Computed values

- polar orthorhombic (Pca21) HfO2 with Gd on 6.25% of the cation sites and compensating vacancies on 1.56% of the O sites, (111) film at -3% biaxial strain, one quasi-random Hf30Gd2O63 cell: PBEsol (remark: not checked against measurements) average clamped static dielectric constant 21.9, static relative permittivity εr along the film normal at constant strain 23.4, ε∞ (mean) 5.11, static relative permittivity εr along the long axis a at constant strain 19.0, κ along b (static, fixed strain) 23.0, static relative permittivity εr along the polar c-axis at constant strain 23.7
- neutral S atom interacting with a neutral Ni atom in vacuum, lowest electronic state found, unrestricted calculation: scalar-relativistic r²SCAN expectation value of S² at a separation of 1.1 Å 2.01, expectation value of S² at a separation of 1.2 Å 2.01, expectation value of S² at a separation of 1.3 Å 2.01, expectation value of S² at a separation of 1.4 Å 2.01, expectation value of S² at a separation of 1.5 Å 2.01, expectation value of S² at a separation of 1.6 Å 2.01
- the reaction Ni(iPr-amd)2(g) + 2/3 Si3H8(g) → NiSi2(s) + 2 CH3CH(CH3)NC(CH3)NC(CH3)CH3(g) + 11/3 H2(g), iPr-amd: N,N'-diisopropylacetamidinate: ωB97M-V with measured sublimation enthalpies and rev-vdW-DF2's formation energy of the solid (remark: this method missed its lab check) ΔH(298 K) of reaction -0.98 eV
- neutral Na atom interacting with a neutral Ti atom in vacuum, lowest-lying state found, central collision (b = 0), energy in the centre-of-mass frame: scalar-relativistic r²SCAN (remark: not checked against measurements; r2SCAN's free Ti atom has a configuration that isn't the lowest in CCSD(T)) distance of closest approach at 1 eV 2.021 Å, distance of closest approach at 3 eV 1.745 Å, distance of closest approach at 10 eV 1.430 Å, distance of closest approach at 30 eV 1.168 Å, distance of closest approach at 100 eV 0.861 Å, distance of closest approach at 300 eV 0.607 Å
- loss of one H atom from adsorbed CH₂NH to the Ru(10-15) surface, leaving CHNH* and H*: harmonic transition-state theory on RPBE//rev-vdW-DF2 lg(k_fwd/s⁻¹) at 200 °C 6.2, lg(k_fwd/s⁻¹) at 300 °C 7.3, lg(k_fwd/s⁻¹) at 400 °C 8.0, base-10 logarithm of the per-site reverse rate constant in s⁻¹ at 300 °C and unit coverages 5.3, log10 of the reactive sticking coefficient at 300 °C 0.0
- gaseous Ti(SiH3)4⁺, doublet, rearranged, cation of: tetrakis(silyl)titanium: ωB97X-D3(BJ) energy of zero-point vibrations 2.823 eV
- polar orthorhombic (Pca21) Hf0.5Zr0.5O2 with Gd on 12.5% of the cation sites and Nb on 12.5% of the cation sites, stress-free, one quasi-random Hf12Zr12Gd4Nb4O64 cell: HSE06 on r²SCAN+rVV10 geometries (remark: not checked against measurements; 4f levels left out) calculated energy gap (counting any defect levels) 4.5 eV
- parallel bilayer of H-MoTe2 in AbA AbA stacking, biaxial strain of -1%, stacking sequence read from the bottom up, capital letters denote anions: HSE06-D3(BJ) on r²SCAN+rVV10 geometries (remark: not checked against measurements; sensitive to the layer spacing, which this method didn't relax) ΔE relative to AbA BcB stacking 175.52 meV per unit cell
- gas-phase elimination of an atomic chlorine anion from SiClBr₂I⁻ to leave SiBr₂I: ωB97M-V//ωB97X-D3(BJ) (remark: not checked against measurements) dissociation energy at 0 K 2.30 eV
- gas-phase dissociative attachment (e + HfCl₃(NH₂) → NH₂ + HfCl₃⁻): CCSD(T)//ωB97X-D3(BJ) (remark: not checked against measurements) thermochemical threshold at 0 K 3.18 eV
- H₂* dissociation into 2 H* on the Si-terminated PtSi(011) surface (lattice parameters b < a < c): harmonic transition-state theory on RPBE//rev-vdW-DF2 lg(k_fwd/s⁻¹) at 200 °C 5.4, lg(k_fwd/s⁻¹) at 300 °C 6.1, lg(k_fwd/s⁻¹) at 400 °C 6.6, base-10 logarithm of the per-site reverse rate constant in s⁻¹ at 300 °C and unit coverages -0.9, log10 of the reactive sticking coefficient at 300 °C -6.2
- BN [F-43m], in shear on (111) along [1-10], other stresses relaxed: PBEsol shear stress based on instantaneous area at a shear strain γ of 21% 61.2 GPa, shear stress based on instantaneous area at a shear strain γ of 24.5% 67.4 GPa, shear stress based on instantaneous area at a shear strain γ of 28% 72.3 GPa, shear stress based on instantaneous area at a shear strain γ of 31.5% 74.6 GPa
- LaRh₂Si₂ [No. 139], relaxed using the r2SCAN functional: r²SCAN + Boltzmann transport with a constant mean free path (remark: not checked against measurements) [ρ(B) − ρ(0)]/ρ(0) (orbital, B ⊥ J, mean of three axes, Bλ = 100 T nm) 0.83 %, [ρ(B) − ρ(0)]/ρ(0) (orbital, B ⊥ J, mean of three axes, Bλ = 1000 T nm) 26 %, longitudinal orbital magnetoresistance Δρ/ρ at Bℓ = 100 T nm, averaged over three axes 0.32 %, longitudinal orbital magnetoresistance Δρ/ρ at Bℓ = 1000 T nm, averaged over three axes 11 %
- In-Ga-Zn oxide (amorphous, 2:1:1 metal atomic ratio), In atom (neighbours O at 2.08, 2.15, 2.20, 2.24 and 2.26 Å; H at 1.84 Å; nearest metal Zn at 2.94 Å; 1.84 Å from the defect) at interstitial H (charge -1; as H on metal; nearest metals In at 1.8 Å, Zn at 1.9 Å, Zn at 1.9 Å, Zn at 2.3 Å and Ga at 3.2 Å): r²SCAN (remark: not checked against measurements; a learned potential made the glass; usually not the lowest form at this charge; without the cell's charged background, about 0.2 eV higher per unit of positive charge; with the core hole its sign may differ) initial-state indium 1s core-electron binding energy minus its mean value in the film without defects -0.26 eV, In 1s binding energy shift without final-state effects, relative to the same atom in the absence of the defect -0.21 eV
- Si (Fd-3m) with Pb on 1.56% of the Si sites (7.7×10²⁰ cm⁻³), periodic array of neutral dopants, at the undoped r2SCAN lattice, no spin-orbit coupling: r²SCAN (remark: the same calculation in HSE06 missed its lab check) calculated energy gap change due to doping, between the band edges of host character -0.072 eV
- melt-quenched amorphous InGaZnO₄ (quench rate 270 K/ps), O atom (neighbours Ga at 1.87 Å (which has 3 O), In at 2.09 Å (5 O), In at 2.13 Å (6 O); 2.33 Å from the defect) at an O vacancy (charge +1; the missing O was bonded to 2 In and 1 Ga; nearest metals Ga at 1.3 Å, In at 2.3 Å, In at 3.0 Å, Zn at 3.1 Å and Zn at 3.6 Å): LAK on r²SCAN geometries (remark: not checked against measurements; a learned potential made the glass; it may ionize in a larger cell; this form is never the stable one in HSE06) oxygen-17 isotropic hyperfine coupling (HFC) -60.9 MHz, smallest-magnitude principal value of the ¹⁷O hyperfine tensor -53.2 MHz, ¹⁷O hyperfine principal value (intermediate in magnitude) -53.5 MHz, largest-magnitude principal value of the ¹⁷O hyperfine tensor -76.1 MHz
- 4H-carborundum, P–O complex (P_Si–Oᵢ), 4H polytype, charge 0, spin 1/2, on the hexagonal site of Si, about Cs symmetry, nucleus: C with 4 Si at 1.88 to 1.89 Å, 4.43 Å from the atom with the most spin, mean of 2 alike: HSE06 (remark: this charge is never the stable one) A_iso(¹³C) 18.5 MHz, ¹³C anisotropic hyperfine parameter b (A∥ = a + 2b) 0.91 MHz, Voronoi spin population of the atom 0.010 electrons, s-projected spin magnetization within the atom's PAW sphere 0.003 electrons, net p-electron spin within the atom's projector augmented-wave sphere 0.004 electrons
- In-Zn-O in the amorphous phase (In:Zn at. ratio 1:5), Zn atom (bonded to 4 O at 1.91 to 1.99 Å), defect-free, melt-quenched sample 1: r²SCAN (remark: such values missed their lab check; a learned potential made the glass) ⁶⁷Zn quadrupole coupling C_Q (eQV_zz/h) 14.1 MHz, electric-field-gradient (EFG) asymmetry η 0.70
- amorphous Ta2O5, reaction Ta-O + H2O → Ta-OH + H-O of one molecule with one Ta-O bond, at one 1.81 Å bond picked as typical, with the attacked Ta bonded to 5 O, and the leaving O to 2 Ta at an angle of 141° to the bond: r²SCAN+rVV10 (remark: this method missed its lab check on reaction energies; a learned potential made the glass; the search is unsure in glasses with a metal; the attacked bond doesn't fully break) reaction free energy (25 °C, 1 bar of each gas) 0.48 eV, reaction free energy (400 °C, 1 bar of each gas) 1.11 eV, reaction free energy (900 °C, 1 bar of each gas) 1.89 eV
- Co–CH₂CCH₂ bond cleavage in adsorbed Co(CH₂CCH₂), giving Co* + CH₂CCH₂*, on Co(0001): rev-vdW-DF2 (remark: this method puts whole depositions too far uphill; the program warned about an electronic state) reaction energy at infinite separation of the adsorbed species 0.24 eV
- clean Cu(111) surface versus an a-SiO₂ surface with 4.1 OH groups per nm², initial uptake of isopropoxodimethylaluminium after the inhibitor butanethiol (100 Pa; a layer with a one-molecule gap in each cell wherever it stays), 10 Pa precursor partial pressure: transition-state theory on optB88-vdW//r²SCAN+rVV10 (no better than guessing on published processes) (remark: r2SCAN+rVV10 missed its lab check on sticking probabilities; first steps on ideal surfaces, not a film's selectivity; one patch of a glass that a learned potential made; the limits are for a further step that takes 1 s or no time; the reference surface relaxed to a lower form; the slab has a lower form; this approach missed its lab check on selectivity; uptake on Cu(111) is rough; uptake on SiO2 may be too high) log10 uptake-rate ratio, Cu(111) over SiO₂, at 150 °C (lower bound) -11.9, log10 uptake-rate ratio, Cu(111) over SiO₂, at 250 °C (lower bound) -10.7, maximum log10 ratio of uptake rates, Cu(111) over SiO₂, at 150 °C (upper bound) -6.8, maximum log10 ratio of uptake rates, Cu(111) over SiO₂, at 250 °C (upper bound) -6.6
- SiI₃N(CH₃)₂ on Si-terminated tetragonal MoSi₂(112): r²SCAN+rVV10//rev-vdW-DF2 (remark: the same calculation in rev-vdW-DF2 missed its lab check) adsorbate binding energy (negative = attractive) -1.21 eV, formation energy, gas references CH₄, NH₃, SiH₄, HI and H₂ -1.74 eV
- Ge–H bond scission by OH⁻(aq) in the SiGe model cluster GeH(SiH₃)(OH)–H, associative attack at 1 molar etchant, with 3 more water molecules included explicitly: LC-ωPBE-D3(BJ)/SMD//B3LYP-D4 (remark: this method missed its lab check; the change with temperature is unreliable; rough, as its top isn't a saddle; ωB97M-V's barriers for Ge and SiGe are far above those from measured etch rates) base-10 logarithm of the per-bond Eyring rate in s⁻¹ at 80 °C and an etchant concentration of 1 mol L⁻¹ -4.8
- aqueous oxidation of the Si-Si bond of SiH(GeH3)(SiH3)-SiH3 (a cluster model of SiGe) by HO2⁻, 1 M etchant, +3 explicit H2O, multi-step oxidation: r²SCAN-D4/SMD//B3LYP-D4 (remark: this method missed its lab check; the vibrations don't confirm a saddle) activation free energy from the separated reactants to the first transition state (Si–O bond formation) at 25 °C 34.7 kJ mol⁻¹
- antipolar orthorhombic Pbca HfO₂ with a strontium cation fraction of 6.25% and a compensating oxygen-vacancy concentration of 3.12% of O sites, fully relaxed Hf₃₀Sr₂O₆₂ supercell, one special quasi-random structure: LDA (remark: not checked against measurements) shortest pseudocubic lattice parameter 4.986 Å, pseudocubic lattice parameter bpc, with apc ≤ bpc ≤ cpc 5.076 Å, largest of the three pseudocubic cell lengths 5.156 Å
- CNH2 adsorbed on Si-terminated ZrSi2(021) (axes c < a < b): rev-vdW-DF2 (remark: this method missed its lab check) ΔEf (vs. CH₄(g), NH₃(g), H₂(g)) 1.49 eV
- monoclinic ZrO2(001) on amorphous SiO2, O atom (bonded to 4 Zr at 2.15 to 2.36 Å; 5.4 Å into the monoclinic ZrO2 from the interface) in a stack: HSE06 ΔSCF (remark: atoms' shifts narrowly missed their lab check; one small model of the interface) O 1s BE shift vs. the mean BE inside m-ZrO₂ 0.27 eV
- ruthenium monoaluminide (RuAl) [No. 221], [1-10] step on the (110) surface, single-height step on vicinal (3 3 -1) with 8.9 Å wide terraces, no reconstruction, PBEsol lowest-energy edge at midpoint chemical potentials, minimum coordination number 7 at Al, 0.5 extra Al atoms per repeat unit with respect to the bulk and terraces: r²SCAN+rVV10 on rescaled PBEsol geometries (remark: this method missed its lab check; not converged with the slab's thickness or the k-mesh) step formation energy per period at chemical potentials midway between the elemental limits 210 meV, ledge energy per unit length at the centre of the chemical potential window set by the pure elements 49.9 meV/Å, step formation energy per period in the Ru-rich limit (μ_Ru of pure Ru) 560 meV, step formation energy per period in the Al-rich limit (μ_Al of pure Al) -140 meV
- a Si dangling bond (backed by three Si) near the interface of HfO2 on Si(001), 0.7 Å into the Si from interface 2, the lower (001) face of Si against HfO2, total charge +1, reaction: Si-H → bare Si + H in a nearby bond: HSE06 (remark: one path at one site in one model; the atom ends bonded to another, not bare; the products have a lower arrangement; a carrier stays in the bands, so the reacting atoms have another charge; this method missed its lab check) ETS − EFS 0.55 eV, reaction energy 1.37 eV
- amorphous Al₂O₃ on single-layer WSe₂, Al atom (bonded to 4 O at 1.74 to 1.82 Å; 2.2 Å into the amorphous Al2O3 from the interface) in a stack: PBEsol ΔSCF on HSE06+D3(BJ) geometries (remark: atoms' shifts narrowly missed their lab check; one small model of the interface; the frozen core made Al's shifts 12% off in test molecules) Al 2p binding energy shift relative to the average inside the amorphous Al₂O₃ -0.08 eV, initial-state shift ΔEB of the Al 2p level relative to its mean in the interior of the amorphous Al₂O₃ -0.09 eV, screening contribution to the Al 2p binding energy shift relative to the average in the amorphous Al₂O₃ interior 0.01 eV
- the reaction Mo(NH)Br4* + H* → Mo(NH)Br3* + HBr* on Mo/N-terminated β-Mo2N(001): r²SCAN+rVV10//rev-vdW-DF2 (remark: this method puts whole depositions too far uphill; the program warned about an electronic state) reaction energy at infinite separation of the adsorbed species 1.39 eV
- nickel monoaluminide (NiAl) [No. 221], vacancy-mediated Mg diffusion, on the Al sublattice, in a pair with one Al vacancy: PBEsol on r²SCAN geometries (remark: not checked against measurements) solute–vacancy binding energy (positive = attractive) 0.11 eV